With r2SCAN+rVV10, we obtain for the reaction Ca-O + H2O → Ca-OH + H-O of one molecule with one Ca-O bond in CaMgSi$_{2}$O$_{6}$ in the amorphous state (at one 2.45 Å bond picked for a low transition state and for a low product, with the attacked Ca bonded to 5 O, and the leaving O to 1 Si, 1 Mg and 1 Ca at angles of 98° and 137° to the bond, with the molecule beside it, before it reacts) (remark: a learned potential made the glass; other bonds change too) a partial charge of the attacked calcium from Bader analysis of 1.63 e, a Bader charge on the leaving O atom of -1.60 e, a Bader charge of the molecule-derived O of -1.38 e and a Bader charge q(H) of the transferred atom of 0.63 e.